Simulation summary

Calculations on the reaction O-SiH2Me* + O3 → O-SiHMe(OOOH)* (oxidant's insertion; following O-H* + SiH3Me → O-SiH2Me* + H2; the grafted Si is bonded to one O of the surface) on hydroxylated α-cristobalite SiO$_2$(101) with 4.9 single silanols per nm² (1.63 nm² surface cell) with RPBE//r2SCAN+rVV10 (remark: not checked against measurements) yield a pre-reaction adsorption energy, negative when bound of 0.07 eV, a reaction energy relative to the separated reactants of -2.74 eV and a reaction energy relative to the separated reactants, product at the best site found of -3.01 eV.

With DFT (r2SCAN), we obtain for the Al–O complex (Al$_\text{Y}$–O$_\text{i}$) in C-type Y$_2$O$_3$ (defect charge 0, Y site with CN = 6, host d(Y–O) = 2.25–2.33 Å) (remark: such values missed their lab check) an initial-state ΔBE(O 1s) vs. defect-free crystal (single atom at r = 1.0 Å from defect center) of 2.47 eV, an initial-state ΔBE(O 1s) vs. defect-free crystal (single atom at r = 2.0 Å from defect center) of -0.01 eV, an initial-state O 1s core-level binding-energy shift relative to the perfect crystal (single atom 2.2 Å from the defect center, lower value of the 2 inequivalent sites at that distance) of 0.14 eV, an O 1s BE(defective) − BE(pristine), initial state only, single atom, higher-valued of 2 kinds of site at 2.2 Å from the defect centre of 2.23 eV, an initial-state ΔBE(O 1s) vs. defect-free crystal (single atom at r = 2.3 Å from defect center) of 0.06 eV and an initial-state O 1s core-level binding-energy shift relative to the perfect crystal (single atom 2.7 Å from the defect center, lower value of the 2 inequivalent sites at that distance) of -0.58 eV.

With ωB97M-V//r2SCAN+rVV10, we obtain for the ligand transfer F* + BF2Cl → Cl* + BF3, which hands Cl to a top La atom (originally bonded to 9 F) on (0001) LaF$_3$ surface (1.33 nm² surface cell) (remark: r2SCAN+rVV10 missed its lab check on barriers; a higher saddle may lie on the way; a lower path may exist) an activation energy E$_a$, referenced to the adsorbed state of 0.29 eV, an apparent activation barrier relative to the separated reactants of -1.08 eV and a barrier for the reverse step, starting from the adsorbed products of 0.23 eV.

With DFT (r2SCAN), we obtain for a periodically ordered alloy containing 1 Mn_Mo per 16 Mo lattice sites in Mo (Im$\bar{3}$m) (neutral Mo$_{15}$Mn supercell, space group Pm-3m, uniaxial tension along [100], transverse stresses relaxed) a true stress at 13.4% elongation of 27.7 GPa, a true stress at 15% elongation of 27.4 GPa and a true stress at 17.5% elongation of 25.6 GPa.

With r2SCAN with HSE06 band edges, we obtain for interstitial Ni in HfSiO4 (I41/amd) (remark: a lower state may be missing; less sure for a partly filled d or f shell; an unsure finite-size correction; the carriers may be the host's own; a charge may not be stable; the host's gap may be too narrow) a charge-state transition level (−2/−4) referenced to the VBM of 6.74 eV and a charge-state transition level (−2/−4) under the CBM of 0.51 eV.

With HSE06 on r2SCAN+rVV10 geometries, we obtain for the 180° domain wall on (11-20) in R3c LiNbO3 (the Y wall) (remark: not checked against measurements) a domain wall formation energy per unit area of 174.7 mJ/m².

Calculations on an O atom (bonded to 1 H at 0.98 Å and 2 Al at 1.84 to 1.90 Å; bonded to the added H; 1.7 Å into the amorphous Al2O3 from the interface) at W on In's site with added H (charge +3; spin moment 1 μB; at the interface) in a stack of amorphous Al2O3 on bixbyite In2O3(001) with r2SCAN ΔSCF on HSE06 geometries (remark: atoms' shifts narrowly missed their lab check; one small model of the interface; the mean of any spin-split line; includes a wider rearrangement of the stack) yield an O 1s core-level shift (CLS) referenced to the same atom in the defect-free cell of 2.97 eV.

With hybrid DFT (HSE06), we obtain for La on Zr's site next to Si on Zr's site in monoclinic ZrO2 (P21/c) (charge 0, spin 1/2, about C1 symmetry, nucleus: O with 1 O at 2.13 Å and 3 Zr at 2.19 to 2.27 Å, with the most spin) (remark: a lower, rearranged state exists) a ¹⁷O Fermi contact term of -64.1 MHz, an A$_{dip}$(¹⁷O) (A∥ = A$_{iso}$ + 2A_dip) of -111 MHz, a ¹⁷O quadrupolar coupling constant C$_Q$ of -11.5 MHz, an electric field gradient asymmetry parameter of 0.09, a N↑ − N↓ in the atom's Voronoi cell of 0.711 electrons and a s-projected spin magnetization within the atom's PAW sphere of 0.013 electrons.

With r2SCAN on HSE06 geometries, we obtain for the Mg–Mg complex (Mg$_\text{Al}$–Mg$_\text{Al}$) in Al1 N1 (charge 0, spin 1, about Cs symmetry, nucleus: Al with 4 N at 1.87 to 1.91 Å, 4.43 Å from the atom with the most spin, mean of 2 alike) a ²⁷Al quadrupolar coupling constant of 4.85 MHz and a N↑ − N↓ in the atom's Voronoi cell of -0.004 electrons.

Calculations on a Zn atom (bonded to 4 O at 1.96 to 2.08 Å) (the higher in coupling of 2 such) in non-crystalline In-Zn oxide of metal composition In:Zn = 1:3 (non-defective cell, melt-quench realization 5) with LAK on r2SCAN geometries (remark: such values missed their lab check; a learned potential made the glass) yield a C_Q (e²qQ/h) of ⁶⁷Zn of 21.5 MHz.

Calculations on the etch step (*Si)2(*SiH)Si• + CF4(g) → (*Si)2(*SiH)SiF + CF3(g) (the dangling bond taking F from CF4) on Si(100)-2×1 with the dangling bond of every dimer atom saturated by one H (1.18 nm² surface cell) with HSE06-D3(BJ)//r2SCAN+rVV10 (remark: its k-points omit Γ, so the gap may be too wide) yield a calculated thin-slab bandgap (before the etch step, surface states included) of 1.47 eV, a pre-reaction highest occupied energy level of the slab with respect to vacuum of -5.29 eV, a vacuum-referenced lowest unoccupied eigenvalue of the slab prior to the step of -3.82 eV, a calculated transition-state bandgap of the thin slab with surface states of 1.01 eV, a calculated post-step slab gap (thin slab, incl. surface states, free of gaseous products) of 2.09 eV and a top of the slab's occupied states relative to vacuum at the end of the step, with any evolved gas removed of -5.70 eV.

With r2SCAN with semicore states, we obtain for a Ga atom (bonded to 4 O at 1.79 to 1.93 Å) in amorphous Ga-Zn oxide (Ga:Zn = 1:1) (defect-free, quenched sample 4) (remark: such values missed their lab check; a learned potential made the glass) a quadrupole interaction constant C_Q of the ⁷¹Ga nucleus of -28.3 MHz.

Calculations on an O atom (bonded to 1 In and 3 Zn; to 4 Zn without the defect; 2.74 Å from the defect) at interstitial H (charge -1; as H on metal; nearest metals Zn at 1.6 Å, In at 2.2 Å, Zn at 2.4 Å, In at 3.1 Å and Zn at 3.1 Å) in non-crystalline In-Zn oxide of metal composition In:Zn = 1:2 with DFT (r2SCAN) (remark: not checked against measurements; a learned potential made the glass; usually not the lowest form at this charge; without the cell's charged background, about 0.2 eV higher per unit of positive charge; with the core hole its sign may differ) yield an initial-state O 1s binding energy relative to the average for oxygen in the defect-free film of -0.09 eV and a defect-induced initial-state shift in the O 1s binding energy of the same atom of 0.16 eV.

With DD-PBE0 on HSE06 geometries, we obtain for Si-site Fe (Fe$_\text{Si}$) in zinc-blende Si$_{0.5}$Ge$_{0.5}$ (F$\bar{4}$3m) (an ordered alloy, charge 0, spin 2, about C3v symmetry, nucleus: Fe with 4 Ge at 2.42 to 2.47 Å, part of the defect and with the most spin) a N↑ − N↓ in the atom's Voronoi cell of 3.440 electrons.

Calculations on the gas-phase dissociation PH2(hmds)⁻ (in loosely held pieces) → PH2⁻ + hmds (hmds: bis(trimethylsilyl)amido) with ωB97M-V//ωB97X-D3(BJ) (remark: not checked against measurements; the ion is at best metastable) yield a ΔE$_{diss}$(0 K) of 1.78 eV.

Calculations on an O atom (neighbours Zn at 1.89 Å (which has 4 O), Zn at 1.97 Å (4 O), Zn at 1.98 Å (4 O), Zn at 2.05 Å (4 O)) in non-crystalline In-Zn oxide of metal composition In:Zn = 1:5 (non-defective cell, melt-quench realization 5) with DFT (r2SCAN) (remark: not checked against measurements; a learned potential made the glass) yield an initial-state O 1s binding energy relative to the average for oxygen in the defect-free film of 0.07 eV.

Calculations on the reaction Cu(P(CH3)3)(Cp)* → Cu(P(CH3)3)* + (Cp)* on Al-terminated θ-CuAl2(001) precovered with 3.3 (Cp) per nm² (1.83 nm² cell) with RPBE//rev-vdW-DF2 (remark: the barrier may be far too high, as the path may not begin at the reactant's lowest pose; the surface itself rearranges; the layer rearranges into a higher form than its reference, and a lower one may exist; the search may have missed a lower arrangement of the layer; it binds differently on the clean surface) yield an E$_{TS}$(covered) − E$_{TS}$(clean), both relative to the gas phase of 2.80 eV.

With hybrid DFT (HSE06), we obtain for near-interface V_Al, Si$_3$N$_4$ on the polar faces of Al$_{0.25}$Ga$_{0.75}$N (5.8 Å into the Al$_{0.25}$Ga$_{0.75}$N from interface 1, the metal face, (0001), of Al$_{0.25}$Ga$_{0.75}$N against Si$_3$N$_4$, site bonded to 4 N) (remark: one site in one model; this method missed its lab check) an optical (vertical) defect level for charge -1 → -2, referenced to the valence band edge of Al$_{0.25}$Ga$_{0.75}$N of 2.55 eV, an ionic relaxation energy in charge state -2 after a vertical transition from charge state -1 of 0.68 eV, an optical (vertical) defect level for charge -2 → -1, referenced to the valence band edge of Al$_{0.25}$Ga$_{0.75}$N of 1.24 eV, an ionic relaxation energy in charge state -1 after a vertical transition from charge state -2 of 0.64 eV and a mass-weighted displacement ΔQ between charge states -1 and -2 of 2.1 amu^½ Å.

Calculations on a shorted capacitor of polar (Pca21) Hf0.5Zr0.5O2 (001) between W(110) electrodes (8 cation planes thick, ordered alloy, bcc W strained to fit the film, abrupt single-domain model, polarization counted from cubic fluorite, with 1/2 O added for each outermost cation at its top interface, at the top electrode) with TASK on r2SCAN+rVV10 geometries (remark: the same calculation in r2SCAN+rVV10 missed its lab check; includes any change in the interface's bonding) yield an electron barrier with polarization pointing away from the electrode minus that with it pointing toward the electrode of 0.21 eV.

Calculations on V_As+F near the interface of Al$_2$O$_3$ and As-terminated GaAs(001) (interface 1 (Al$_2$O$_3$ on the upper As-terminated GaAs(001) face), 0.7 Å into the GaAs) with hybrid DFT (HSE06) (remark: one site in one model; shallow levels aren't counted; its depth differs with its charge) yield a thermodynamically stable charge state for all Fermi levels in the GaAs gap of 0.00 e.

With rev-vdW-DF2, we obtain for the decomposition of SiH$_4$* to SiH$_3$* + H* over Ni/Si-terminated NiSi(111) in the presence of preadsorbed atomic chlorine (6.9 atoms/nm²) (surface cell area 1.16 nm²) (remark: this method missed its lab check on clean surfaces' barriers; any barrier to entering the layer is left out) an energy of the activated complex relative to the reactant in the gas phase of 0.09 eV.

Calculations on one Co adatom at the A step of Zr(0001), the step with a square microfacet with DFT-PBEsol (remark: the same calculation in r2SCAN+rVV10 missed its lab check on metal adatoms; functionals disagree on its spin) yield a ΔE$_{ads}$ at the bottom of the step, from the free atom (negative for exothermic adsorption) of -6.316 eV.

Calculations on crystalline InGaZnO$_4$ (R3m) at a substitutional Ti doping level of 3.1×10²¹/cm³ (Zn-site fraction 25%) (crystalline, Ga and Zn in distinct layers, ordered neutral dopants, lattice constants fixed at pristine r2SCAN values, dopant site symmetry m, SOC neglected) with HSE06 on r2SCAN geometries (remark: not checked against measurements; another form is close in energy, and other methods may prefer it) yield a penetration of the Fermi level into the conduction band of 2.041 eV.

With DFT-PBEsol, we obtain for randomly placed Ir atoms on Ru sites in Ru (P63/mmc) (25.0 per 100 lattice sites) a root mean square deviation (RMSD) of atomic positions from the lattice sites of 0.02 Å and a largest principal strain against the perfect crystal at equal volume, in any cell, uncertain by up to 2 points of 0.2 %.

Calculations on fluorine incorporated in place of oxygen in an amorphous In-Ga-O network (In-to-Ga ratio of 3 to 1) (at the oxygen site bound to gallium at 1.84 and 1.88 Å and to indium at 2.18 Å before defect formation) with DD-PBE0 (remark: a learned potential made the glass; not checked against measurements; one site in one model) yield a Fermi level, counted upwards from the conduction band minimum, at which the ion takes two electrons and parts into a neutral O vacancy and a distant ion (charge +1) of 0.54 eV.

Calculations on a free-standing 1.09 nm thick (112) film of NbP (I41md) (10 atomic layers, unlike faces with the top one Nb-terminated, with 3.4 Cl atoms/nm² adsorbed in an ordered layer on the top face, 300 K, current along [1-10]) with PBEsol + non-self-consistent spin-orbit coupling on rescaled r2SCAN geometries (remark: not checked against measurements; functionals differ widely on its moments) yield a ballistic conductance per unit width G/W of 2.99 G₀/nm, an area-normalized ballistic conductance of 0.213 ×10¹⁵ S/m², an area-normalized ballistic conductance relative to bulk of 3.31, a conductivity relative to bulk at the same constant relaxation time of 1.31 and a ballistic conductance normalised by that of the bare film for the same transport direction of 0.811.

Calculations on Mn on Si's site in Si2N2O (Cmc21) (charge -1, spin 2, about C1 symmetry) with PBEsol on HSE06 geometries yield a total manganese spin population of 3.48 electrons, a total nitrogen spin population of 0.28 electrons, a total oxygen spin population of 0.13 electrons and a total silicon spin population of 0.11 electrons.

Calculations on an In atom (neighbours O at 2.04, 2.10, 2.11, 2.12 and 2.22 Å; nearest metal Ga at 3.09 Å) in a-InGaZnO (In:Ga:Zn = 1:4:1) (non-defective cell, melt-quench realization 3) with LAK ΔSCF on r2SCAN geometries (remark: not checked against measurements; a learned potential made the glass) yield an In 3d BE shift vs. mean In BE of the defect-free film of -0.01 eV.

Calculations on gaseous LaH2(OH) (name: dihydrido(hydroxo)lanthanum) with binary-encounter-Bethe (BEB) theory on G0W0 levels//ωB97X-D3(BJ) (remark: not checked against measurements) yield a σ$_{max}$ (total electron-impact ionization) of 9.76 Å² and an energy of the electron-impact ionisation cross-section maximum of 63 eV.

Calculations on the band of the N-H stretch of weakly hydrogen-bonded NH bonded to two Si (one mode per cell) at the reacting site after the step N-H* + SiHCl3 → N-SiHCl2* + HCl on β-Si$_3$N$_4$(0001) with 6.0 NH$_2$/nm² and 6.0 NH/nm² (cell area 1.5 nm²) with DFT-PBEsol (remark: the product may have lower forms) yield an average length of the stretching bonds of 1.030 Å.

With hybrid DFT (HSE06), we obtain for V_N near the Al$_2$SiO$_5$/GaN(0001) interface (0.8 Å into the GaN from interface 2, the N face, (000-1), of GaN against Al2SiO5, at a site bonded to 3 Ga + 1 Si, Fermi level at the VBM of GaN, against N2 molecules) (remark: one site in one model; not checked against measurements) a formation energy, charge state -1 of 6.59 eV and a formation energy, charge state -2 of 10.81 eV.

Calculations on the band of the C-C stretch of CH bonded to two C and Ru (mixed with the bend of CH bonded to two C and Ru; the higher in wavenumber of 2 such; 4 modes per cell) at the reacting site after the step RuCp2 → C10H9Ru* + H* (RuCp2 dissociates at a C-H bond of a ring) on p(2×2)-O on Ir(111) at a quarter monolayer in fcc hollows (cell area 1.0 nm²) with DFT-PBEsol (remark: the product may have lower forms) yield an average length of the stretching bonds of 1.430 Å.